Calculated properties

According to GGA-PBEsol, the (11-20) surface of GaAl2P3 [P3m1] (5.8 Å film) has a computed smallest direct gap of 0.514 eV. According to DFT-LDA, the (1 0 0) face of orthorhombic SnSi2C3 [Imm2, no. 44] (d_slab = 8.1 Å) (remark: doubtful: the gap is so narrow that the bands may be crossed or inverted) has a computed smallest direct gap of 0.288 eV. At the DFT-LDA level, the (11-20) face of rhombohedral ordered NaCl0.5Br0.5 [R-3m, no. 166] (d_slab = 15.9 Å) shows a computed smallest direct gap of 3.904 eV. According to HSE, the (1 0 0) face of orthorhombic PdK2As2 [Cmcm, no. 63] (d_slab = 6.6 Å) has a computed smallest direct gap of 1.335 eV. According to GGA-PBE, the (11-20) face of layered α-AlLiO2 (d_slab = 5.7 Å) has a computed smallest direct gap of 3.526 eV. At the GGA-PBE level, the (110) surface of 3C-SiC [F-43m] (6.2 Å film, hydrogen-capped) shows a computed smallest direct gap of 2.445 eV. Experiment gives bulk SiC (3C, F-43m) a smallest direct gap of 6.0 eV (298 K). According to DFT-LDA, a thin (001)-oriented layer of KCl (thickness ~12 Å, Tl replacing the outermost K atoms) has a computed smallest direct gap of 2.908 eV. According to GLLB-SC, a 2D slab of tetragonal BiOI [P4/nmm, no. 129] (1 monolayer) has a computed smallest direct gap of 3.468 eV. Experiment gives bulk BiOI (P4/nmm) a smallest direct gap of 1.94 eV (298 K, optical absorption). According to HSE06@PBE, the (110) surface of chalcopyrite LiInTe2 [I-42d] (6.9 Å film) has a computed smallest direct gap of 2.384 eV. Measurements on bulk LiInTe2 (chalcopyrite, I-42d) find a band gap of 1.46 eV. At the PBE+D3(BJ) level, a 2D slab of rhombohedral ordered InTe0.5Se0.5 [R3m, no. 160] (3L) shows a computed smallest direct gap of 0.589 eV. According to HSE06@PBE, the (11-20) surface of YNaOS [P3m1] (6.4 Å film) has a computed smallest direct gap of 3.848 eV. At the SCAN level, the (1 0 0) face of orthorhombic ordered In0.2Ga0.4Al0.4P [Imm2, no. 44] (d_slab = 3.9 Å) shows a computed smallest direct gap of 2.119 eV. According to RPBE, orthorhombic ZnSiN2 [Pna21] has a computed smallest direct gap of 3.503 eV. At the DFT-LDA level, trigonal Al2O3 [P3_121, no. 152] shows a computed smallest direct gap of 3.523 eV. When Al2O3 (α, R-3c) is measured, the band gap is 8.8 eV (300 K). According to HSE06@PBE, the (1 1 0) face of cubic MgCaGe [F-43m, no. 216] (d_slab = 14.4 Å) has a computed smallest direct gap of 1.204 eV. At the HSE06@PBE level, the (0 0 1) face of monoclinic Zn2As3I [C2/c, no. 15] (d_slab = 3.9 Å) shows a computed smallest direct gap of 2.141 eV.